PET-OMat-S (machine-learned potential) gives ordered Ta0.5Nb2.5Te4 (space group Pm) a volume of 26.6 Å³ per atom.
DFT (LDA) predicts that VWPd4(101) (space group P4/mmm) (film 10.6 angstroms in thickness) has a WF of 4.74 eV.
DFT-PBEsol predicts that Ca3FeO (space group Pm-3m) has a total magnetic moment per atom of 0.46 Bohr magnetons per atom.
vdW-DF-cx gives Si incorporated on the Al sublattice in Hf2Al (space group I4/mcm) (12.5% Si-doped) a density of states N(E) averaged over approximately EF ± 0.4 eV of 1.034 states/eV per atom.
DFT (r2SCAN) gives Mg2CuNiGe2(010) (space group Ibam) (film 12.3 angstroms in thickness) a density of states N(E) averaged over approximately EF ± 0.2 eV of 0.534 states/eV per atom.
DFT-PBEsol predicts that ordered Cs0.5K0.5LiCdO2 (space group Cm) has a Hill shear modulus of 15.97 GPa, an E_Hill of 43.24 GPa, a highest phonon frequency at q = 0 for the cell used in the calculation of 498.1 cm^-1, an enthalpy of mixing ΔH_mix from the C2/m end members CsLiCdO2 and KLiCdO2 of 9.522 meV atom⁻¹, a Poisson's ratio (Hill) of 0.354 and a longitudinal wave speed cL in a polycrystal of 3.806 km/s.
MS-B86bl gives Sc2ZrN3 (space group Immm) (remark: doubtful: it includes the strain energy of another functional's geometry) an E_form of -1.83 eV/atom.
DFT (r2SCAN) predicts that YAgSn2S4 (space group P2/m) has a compression modulus of 67 GPa.
DFT-PBEsol predicts that Hf incorporated on the Ga sublattice in chalcopyrite CuGaSe2 (25% Hf-doped) (remark: doubtful) has a total spin magnetic moment of the cell of 0.100 μ_B and a largest single-site spin moment (m_max) of 0.038 μ_B.
r2SCAN+SOC gives Fe substituting for Pb in α-PbO2 (space group Pbcn) (25% Fe) a total spin magnetic moment of the cell of 2.026 μ_B, a largest single-site spin moment (m_max) of 1.830 μ_B and a largest orbital moment magnitude on any atom of 0.005 μ_B.
hybrid DFT (HSE06) predicts that Ru incorporated on the Ta sublattice in α-SrTa2O6 (site fraction 1/8) has a unit-cell edge length a of 11.01 Å, a unit-cell parameter b of 7.613 Å, a lattice parameter c of 5.618 Å, a ⟨d⟩ from the doped site to its 6 NNs of 1.942 Å and a relative change in volume per atom of -0.812 %.
DFT (r2SCAN) predicts that Ga4AlN2P3(11-20) (space group R3m) (film 3.6 angstroms in thickness) has an average nearest-neighbor distance of 2.012 Å, a slab thickness d between the centres of the outermost atoms of 2.631 Å and a minimum interatomic distance of 1.805 Å.
rVV10 predicts that SiS (space group C2/m) (remark: doubtful: the gap is so narrow that the bands may be crossed or inverted) has a calculated bandgap energy of 0.04 eV.
PET-MAD-S 1.6+D3(BJ) (machine-learned potential) gives Ac2S2Te (space group P-3m1) a Hill shear modulus of 18.49 GPa, an E_Hill of 49.18 GPa, a c11 of 72.11 GPa, a c12 of 43.04 GPa, a c13 of 38.36 GPa and a c33 of 56.13 GPa.
r2SCAN+SOC predicts that Ti incorporated on the Zr sublattice in ZrNiGe2 (space group P4/nmm) (site fraction 1/8) has a density of states N(E) averaged over approximately EF ± 0.4 eV of 0.632 states/eV per atom.
EAM (force field) gives TiTaCo2 (space group P4/mmm) a Hill shear modulus of 45.21 GPa, an E_Hill of 122.8 GPa, a c11 of 201.6 GPa, a c12 of 81.97 GPa, a c13 of 156.1 GPa and a c33 of 200.8 GPa.
rVV10 predicts that S incorporated on the Se sublattice in Sc2Se (space group P6_3/mmc) (site fraction 1/8) has a density of states N(E) averaged over approximately EF ± 0.4 eV of 1.331 states/eV per atom.
DFT (r2SCAN) predicts that the (0001) surface of Cu3In (space group P63/mmc) (4.3 Å film) has a surface formation energy of 1.09 J m-2.
DFT (r2SCAN) gives Ti8V4PdAu3 (space group Cm) a density of states N(E) averaged over approximately EF ± 0.4 eV of 0.911 states/eV per atom and an enthalpy of mixing ΔH_mix from the Ama2 end members Ti2VAu and Ti2VPd of -1.641 meV atom⁻¹.
v2-sregTM predicts that a neutral Mo monovacancy (next to 2 Mo and 6 Nb) in Nb3Mo5 (space group Im-3m) (supercell of 32 atoms) has a density of states N(E) averaged over approximately EF ± 0.4 eV of 0.680 states/eV per atom.
DFT-PBEsol gives Au8Al(100) (space group C2/m) (film 4.4 angstroms in thickness) a calculated bandgap energy of 0.00 eV.
DFT (r2SCAN) predicts that Co incorporated on the Au sublattice (site 2 of 3) in La2Au4CuGa3 (space group P-4m2) (site fraction 1/16) (remark: doubtful) has a largest single-site spin moment (m_max) of 1.563 μ_B.
hybrid DFT (HSE06) gives Br substituting for O (site 1 of 3) in a sheet of AsO2 (1 in 16) (remark: doubtful) an E_vac − E_CBM of 5.52 eV.
DFT-PBEsol predicts that a neutral Au antisite on the Zr site (11-fold site) in Zr6AuBi2 (space group P31m) (pure-element reservoirs, 27-atom supercell) has a formation energy of 1.31 eV.
DFT-PBEsol gives SrCa2O3 (space group P-3m1) an electron effective mass of 0.53 m_0.
DFT (r2SCAN) gives Ta12OsRu3 (space group I4/mmm) a volume of 16.9 Å³ per atom.
Hartree-Fock gives Pb substituting for Ga in Sr3Ga3Si2SbO14 (space group P321) (1 in 6) a total spin magnetic moment of the cell of 1 μ_B and a largest single-site spin moment (m_max) of 0.354 μ_B.
optB88-vdW gives Cr incorporated on the vanadium sublattice in Ba2VS4 (space group P2_1/m) (site fraction 1/4) a density of states N(E) averaged over approximately EF ± 0.4 eV of 0.357 states/eV per atom, an electron spin polarization in an energy window around EF of 95.09 %, a total spin magnetic moment of the cell of 4.999 μ_B and a largest single-site spin moment (m_max) of 2.003 μ_B.
DFT-PBEsol predicts that a neutral native Cu interstitial in RbCu2Br3 (space group Cmcm) (pure-element reservoirs, 24-atom supercell) has a formation energy of 2.29 eV.
MS-PBEl gives Cr3Rh4 (space group C2/m) a density of states N(E) averaged over approximately EF ± 0.2 eV of 1.074 states/eV per atom.
DFT (r2SCAN) gives ordered In0.2Al0.8P0.8Sb0.2 (space group Imm2) a unit-cell edge length a of 4.009 Å, a unit-cell parameter b of 4.032 Å, a lattice parameter c of 28.46 Å, a calculated density of 3.381 g/cm^3, an average nearest-neighbor distance of 2.431 Å and an average distance between In and its 4 nearest neighbours of 2.638 Å.
DFT (r2SCAN) gives PdAu3Cu2In3(10-10) (space group P-62m) (film 6.6 angstroms in thickness) an average nearest-neighbor distance of 2.705 Å, a slab thickness d between the centres of the outermost atoms of 4.858 Å and a minimum interatomic distance of 2.659 Å.